First-principles data

r²SCAN gives an In atom (with a share of the trapped electrons; neighbours O at 2.02, 2.20 and 2.24 Å; nearest metal In at 2.77 Å; 2.14 Å from the defect) at an O vacancy holding one H (charge -1; as H on metal; the missing O was bonded to 2 In and 1 Zn; nearest metals In at 2.1 Å, In at 2.1 Å, Zn at 2.2 Å, Zn at 2.7 Å and Zn at 3.6 Å) in low-density non-crystalline InGaZnO$_4$ (mass density 4.75 g/cm³) (remark: such values missed their lab check, which had only other elements; a learned potential made the glass; metals trap two of the electrons, and in HSE06 such forms are almost never as stable as charge +1) a quadrupole coupling C_Q of ¹¹⁵In of -417 MHz and a field-gradient asymmetry η of 0.68.